Computed values

hexafluoroacetylacetone (enol) adsorbed on α-cristobalite SiO2(101) with 2.4 OSiMe3 and 2.4 OH per nm², coverage 0.61 per nm², intact
functional: r²SCAN+rVV10
remark: distant slab atoms move, so it may depend on the cell's size; one of several forms of this termination; at best metastable, as a reacted form is lower in r2SCAN+rVV10
adsorption-induced deformation energy of the surface: 0.10 eV
E_def(adsorbate): 0.09 eV
interaction energy of the deformed adsorbate and surface: -0.87 eV
adsorption energy contribution from nonlocal vdW correlation: -0.50 eV

reaction Ir(C2H4)2(Cp)* + H* → Ir(C2H4)2* + CpH* on Al/Ir-terminated IrAl(110)
functional: harmonic transition-state theory on optB88-vdW//rev-vdW-DF2
remark: the same calculation in rev-vdW-DF2 missed its lab check on barriers; DFT didn't follow the whole path
log10 of the forward rate constant in s⁻¹ at 200 °C, per site at unit coverages: -0.8
log10 of the forward rate constant in s⁻¹ at 300 °C, per site at unit coverages: 1.1
log10 of the forward rate constant in s⁻¹ at 400 °C, per site at unit coverages: 2.4
300 °C reverse rate constant per site at unit coverages, log10(k/s⁻¹): -14.1

NH₂/NH-terminated amorphous Si₃N₄ (4.3 NH₂/nm², 4.3 NH/nm²), reaction C2F3O2* + H* → CHF3 + CO2* at a full inhibitor layer of CF3COOH (bound by CF3COOH + NH2* → C2O2F3* + NH3; 3.4 per nm²), 1.16 nm² cell
functional: transition-state theory on ωB97M-V//r²SCAN+rVV10
remark: r2SCAN+rVV10 missed its lab check on layers' densities and losses; its edge-sharing tetrahedra may be unusually reactive; one patch of a glass that a learned potential made; the loss may only thin the layer; the slab has a lower form
log10 of the site-normalized net reaction rate in s⁻¹ at 150 °C, with competing channels neglected: -22.7
log10 of the site-normalized net reaction rate in s⁻¹ at 250 °C, with competing channels neglected: -15.8
log10 of the site-normalized net reaction rate in s⁻¹ at 350 °C, with competing channels neglected: -11.0
log10 of the site-normalized net reaction rate in s⁻¹ at 450 °C, with competing channels neglected: -7.6

monoclinic HfO2 [P21/c], interstitial Ti, charge +3, spin 1/2, about C1 symmetry, nucleus: O with 1 Ti at 2.15 Å and 4 Hf at 2.20 to 2.44 Å, 2.15 Å from the atom with the most spin
functional: PBEsol on HSE06 geometries
a_iso(¹⁷O): -0.26 MHz
¹⁷O dipolar hyperfine coupling T (A∥ = a_iso + 2T): -4.02 MHz
¹⁷O quadrupolar coupling constant C_Q: -2.51 MHz
Voronoi spin population of the atom: 0.032 electrons